[GFN1-xTB (tight binding)] TiGe3C4 (P3m1): hole conductivity effective mass (directional harmonic mean) = 0.861 m0, G_Hill = 77.99 GPa, E_VRH = 200.9 GPa, second-order elastic constant C11 = 292.6 GPa, second-order elastic constant C12 = 107.5 GPa
[RPBE] HfMoN2 (P-6m2, No. 187): near-Fermi-level density of states (DOS, window half-width ≈ 0.2 eV) = 0.644 states/eV per atom, average Fermi velocity = 2.670 10⁵ m/s
[PW91] β-V2N (P-31m): near-Fermi-level density of states (DOS, window half-width ≈ 0.2 eV) = 0.537 states/eV per atom
[DFT (PBEsol)] trigonal Li2ZrF6: a = 4.973 Å, c = 4.637 Å, mass per unit volume = 3.663 g/cm^3, mean NN distance = 2.018 Å, distance from fluorine to the closest atom in its first coordination shell = 2.017 Å, longest F–X distance (X = first-shell neighbor) = 2.018 Å [lab value: a = 4.98, c = 4.66 Å]
[r2SCAN meta-GGA] Hf2MoCN2 (P3m1), -0.5% biaxial strain in the (0001) plane: near-Fermi-level density of states (DOS, window half-width ≈ 0.2 eV) = 0.329 states/eV per atom
[DFT (PBE)] TiCoSi (P-62m, No. 189): near-Fermi-level density of states (DOS, window half-width ≈ 0.2 eV) = 0.722 states/eV per atom
[PBE+D3(BJ)] Zr4SSe5Te2 (Pm, No. 6): ⟨d_NN⟩ (Zr site, 6-fold coordination) = 2.739 Å
[DFT (PBE)] hcp Ta: softest optical mode frequency at q = 0 (negative if unstable) = -66.85 cm⁻¹
[DFT-LDA] HfS2, 2D sheet: theoretical electronic band gap = 1.06 eV
[Stillinger-Weber (force field)] Hg2SSe (Cm): softest optical mode frequency at q = 0 (negative if unstable) = 47.09 cm⁻¹
[MACE-MPA-0 (machine-learned potential)] SnPb3C2Ge2 (Pmm2, No. 25) (remark: without LO-TO splitting): highest Γ-point phonon frequency = 401 cm⁻¹
[rev-vdW-DF2] GaN (Fmm2, No. 42): theoretical electronic band gap = 0.80 eV [lab value: GaN (wurtzite, P63mc): band gap 3.3 eV]
[DFT (PBEsol)] ordered Hf0.5Zr0.5O2 (I-4m2, No. 119) (remark: without LO-TO splitting): highest Γ-point phonon frequency = 639 cm⁻¹
[r2SCAN meta-GGA] Hf2ZrTiSi4 (Pm, No. 6), +4.5% (001) biaxial strain: a = 5.433 Å, unit-cell edge length b = 3.908 Å, c = 6.592 Å, mass per unit volume = 7.217 g/cm^3, mean NN distance = 2.618 Å, distance from titanium to the closest atom in its first coordination shell = 2.656 Å
[DFT (PBEsol)] Pb2ZrTiO6 (P4/mmm, No. 123): atomic volume = 13.1 Å³/atom
[DFT-LDA] CrIn2TiO6 (P-6m2): net spin moment = 0.30 Bohr magnetons per atom